Computed values

BeLiH3 (Pnma) by DFT-PBE => D_calc 1.01 g cm⁻³, decomposition energy (negative if stable) 107 meV/atom, atomisation energy per atom 2.55 eV per atom
Cs3AuSe (R3c) by r²SCAN+rVV10 => mean atomic volume 52.5 Å³/atom
SrKCl3 (Pnma) by GW (G0W0 from r²SCAN) => computed bandgap energy 8.62 eV
Ba4SbI5 (Immm) by r²SCAN+rVV10 => mean atomic volume 47.8 Å³/atom
CaBiS2I (C2/m) by vdW-DF-cx => magnetic moment per atom 0.00 μ_B/atom
Pb3Cs2F14 (C2/m) by DFT-r2SCAN => magnetic moment per atom 0.00 μ_B/atom
Pt2NiLiO6 (C2/m) by r²SCAN+U => D_calc 7.95 g cm⁻³, decomposition energy (negative if stable) 69 meV/atom
Rb2HgPdCl6 (I4/mmm) by r²SCAN+rVV10 => D_calc 4.12 g cm⁻³, decomposition energy (negative if stable) 21 meV/atom, atomisation energy per atom 2.89 eV per atom
ZrMnSi (P-62m) by DFT-r2SCAN => mean atomic volume 16.3 Å³/atom
K2Ra2V3F12 (R-3m) by r²SCAN+rVV10 => mean atomic volume 14.5 Å³/atom
MgH2F4 (P4/nbm) by r²SCAN+rVV10 => computed minimum vertical gap of the isolated monolayer minus its band gap 0.06 eV, ionisation energy of a free-standing layer 10.16 eV, vacuum potential step across an isolated monolayer 0.00 eV, computed bulk-to-monolayer band-gap widening 0.44 eV, net magnetic moment per unit area of a freestanding monolayer 0 μB per nm²
Os4W3Ta2 (I4/mmm) by DFT-r2SCAN => mean atomic volume 15.7 Å³/atom
CoNa2Si4O10 (P-1) by r²SCAN+U => mean atomic volume 12.8 Å³/atom
wurtzite Ge0.5Si0.5 by DFT-r2SCAN => magnetic moment per atom 0.00 μ_B/atom
NiPtC6N6 (Fm-3m) by DFT-r2SCAN => D_calc 2.42 g cm⁻³, decomposition energy (negative if stable) 349 meV/atom, atomisation energy per atom 5.73 eV per atom
ordered InSb0.25As0.75 (P-43m), start: HSE06 by G0W0 from HSE06 => minimum direct energy gap Eg from HSE06-based G₀W₀ 0.22 eV, difference between the lowest direct and fundamental band gaps (E_dir − Eg) from G₀W₀ on top of HSE06 0.00 eV
LaTl9Te6 (I4/m) by r²SCAN+rVV10 => magnetic moment per atom 0.00 μ_B/atom
AgCs2FrAt4 (Cm) by the RPA on the volume (on PBEsol's orbitals) => V_RPA 48.57 Å³/atom
KLaTiReO6 (C2/m) by DFT-r2SCAN => computed bandgap energy 0.43 eV
RhYP (P6_3/mmc) by DFT-PBE => formation energy per atom -1.25 eV per atom
MnLi2Se2 (Fdd2) by r²SCAN+rVV10 => max. AM spin splitting 0.18 eV, average AM spin splitting 0.029 eV, energy of the lowest non-altermagnetic order relative to the lowest altermagnetic order 22.4 meV per magnetic atom
LaNaRb2As2 (Ibam) by DFT-r2SCAN => formation energy per atom -0.89 eV per atom
MnGd2LiO6 (P2_1/c) by DFT-PBE => magnetic moment per atom 1.60 μ_B/atom
PbGa4Hf5 (Pmmn) by DFT-r2SCAN => modulus of rigidity (G) 62 GPa, Young's modulus 158 GPa
wurtsalt ZnZrN2 (P3m1) by DFT-r2SCAN => D_calc 6.24 g cm⁻³, decomposition energy (negative if stable) -57 meV/atom, atomisation energy per atom 5.31 eV per atom
TcVSr2O6 (Cmmm) by r²SCAN+U => mean atomic volume 11.9 Å³/atom
Ag3K3Sb2 (R-3m) by r²SCAN+rVV10 => mean atomic volume 30.1 Å³/atom
ScKO2 (Pna2_1) by DFT-r2SCAN => D_calc 2.66 g cm⁻³, decomposition energy (negative if stable) 92 meV/atom, atomisation energy per atom 5.57 eV per atom; vs experiment: ScKO2 (α-NaFeO2 type, R-3m): density = 3.46 g/cm³ (powder)
HfPtCu (P-62m) by DFT-r2SCAN => mean atomic volume 16.4 Å³/atom
CuPS (Cc) by HSEsol => mean atomic volume 16.9 Å³/atom
AlAgSi2S6 (P4_2/m) by DFT-PBE => D_calc 2.58 g cm⁻³, atomisation energy per atom 4.03 eV per atom
Cs3P7 (P4_1) by DFT-HSE06 => computed min. direct gap 3.05 eV, D_calc 2.87 g cm⁻³, decomposition energy (negative if stable) 22 meV/atom